{"compound": "hafnium silicate", "space_group": "I4_1/amd, no. 141", "system": "complex of Hf-site La and H at an interstitial site, charge +2, spin 1, about C1 symmetry, nucleus: La with 8 O at 2.33 to 2.47 Å and 1 H at 2.65 Å, part of the defect, 4.78 Å from the atom with the most spin", "method": "HSE06 hybrid DFT", "remark": "the defect's images may have set the spin's place; the isotropic part lacks core polarization", "eigenvalue of the ¹³⁹La hyperfine interaction tensor with the smallest absolute value [MHz]": 11.2, "principal ¹³⁹La hyperfine coupling of second-largest magnitude [MHz]": 18.9, "principal ¹³⁹La hyperfine coupling of largest magnitude [MHz]": 23.0}
{"compound": "A-type lanthanum oxide", "system": "complex of La-site Hf and a La-site vacancy, charge -1, spin 1/2, about C1 symmetry, nucleus: La with 7 O at 2.38 to 2.79 Å, 2.57 Å from the atom with the most spin", "method": "HSE06 hybrid DFT", "remark": "this charge is never the stable one; not fully relaxed; the isotropic part lacks core polarization", "eigenvalue of the ¹³⁹La hyperfine interaction tensor with the smallest absolute value [MHz]": -8.97, "principal ¹³⁹La hyperfine coupling of second-largest magnitude [MHz]": -11.8, "principal ¹³⁹La hyperfine coupling of largest magnitude [MHz]": -14.1}